Crystal & Space group & Case & Method & Remark & Result \\
\hline
GaAlIn2O6 & R3 & - & SevenNet-l3i5 (machine-learned potential) & - & elastic constant C44 68.17 GPa; highest zone-centre vibration of the computed cell 635.6 cm⁻¹; energy of mixing from GaAl3O6 and GaIn3O6 in the R3 structure 30.14 meV/atom; Poisson's ratio (Hill average) 0.293; longitudinal speed of sound in a polycrystal 6.465 km/s; transverse speed of sound in a polycrystal 3.497 km/s \\
SnGeS2 & Cm & - & GGA-PBEsol & - & volume 21.4 Å³/atom \\
In3Ga2As4Sb & Imm2 & (100) surface, 4.2 Å film & GGA-PBEsol & - & mean distance to the nearest neighbour 2.511 Å; distance between the film's outermost nuclei 3.030 Å; shortest distance between two atoms 2.402 Å \\
CuGaI$_{4}$ & C2/m & - & PET-OMat-S+D3(BJ) (machine-learned potential) & - & bulk modulus 23 GPa \\
Hf9Si9C16P2 & R3m & far pair & DFT-LDA & doubtful: it includes the strain energy of another functional's geometry & interaction energy of the pair (negative for attraction) -0.056 eV \\
tetrataenite (FeNi) & - & (110) slab, film thickness 5.2 Å & GGA-PBEsol & - & mean distance to the nearest neighbour 2.444 Å; distance between the film's outermost nuclei 3.469 Å; shortest distance between two atoms 2.432 Å \\
ε-Ti2N & P42/mnm & (100) surface, 7.4 Å film & GGA-PBE & - & density of states within about 0.2 eV of the Fermi level 1.202 states/eV per atom \\
SnMoSe$_{4}$ & P2$_{1}$/m & - & r2SCAN+rVV10 & - & density of states within about 0.4 eV of the Fermi level 0.277 states/eV per atom \\
Pb$_{2}$SSe & R-3m & (11-20) slab, film thickness 4.2 Å & GGA-PBEsol & - & surface energy 0.27 J/m2 \\
ReCoP & Pnma & - & GGA-PBE & - & density of states within about 0.4 eV of the Fermi level 0.815 states/eV per atom \\
Li3SbTe4 & P-43m & P substituting for Te, 1 in 16 & GGA-PBE & - & substitution energy 1.89 eV \\
InBTeF$_{4}$ & F-43m & (110) slab, film thickness 13.6 Å & r2SCAN+SOC & doubtful: the cells may differ in a second way, such as a distortion that only some of them made, so their differences needn't come from the stated change & calculated band gap 0.00 eV \\